Computed values

Mo(110), with half a layer of O in threefold hollows (2×1), surface Mo atom (bonded to 2 O and 10 Mo, and to N of the adsorbate; 1.0 Å below the adsorbate-free surface's top heavy atom) beside intact adsorbed imidazole, coverage 0.89 per nm²; r2SCAN+rVV10 (remark: at best metastable, as a reacted form is lower); shortest bond length Mo-O: 2.05 Å; longest bond length Mo-O: 2.09 Å; shortest bond length Mo-Mo: 2.58 Å; longest bond length Mo-Mo: 3.24 Å; bond length Mo-N (to the adsorbate): 2.30 Å
bare anatase TiO2(101), Mo atom (bonded to 2 O and 2 Cl, and to O of the surface) of intact adsorbed MoO2Cl2, coverage 0.86 per nm²; r2SCAN+rVV10 (remark: partly dissociated, with a bond stretched by over 18%); shortest bond length Mo-O: 1.67 Å; longest bond length Mo-O: 1.75 Å; shortest bond length Mo-Cl: 2.26 Å; longest bond length Mo-Cl: 2.70 Å; bond length Mo-O (to the surface): 1.91 Å; height above the adsorbate-free surface's top heavy atom: 1.7 Å
α-cristobalite SiO2(101) with 4.9 single silanols per nm², Mo atom (in Cl2HMoO2; bonded to 2 O and 2 Cl, and to O of the surface) of the adsorbed product of the step O-MoOCl3* + H2O → O-MoOCl2(OH)* + HCl (earlier: MoOCl4 binds at O-H and loses Cl as HCl), coverage 0.61 per nm²; r2SCAN+rVV10 (remark: the product may have lower forms); shortest bond length Mo-O: 1.65 Å; longest bond length Mo-O: 1.83 Å; shortest bond length Mo-Cl: 2.36 Å; longest bond length Mo-Cl: 2.38 Å; bond length Mo-O (to the surface): 1.88 Å; height above the adsorbate-free surface's top heavy atom: 1.6 Å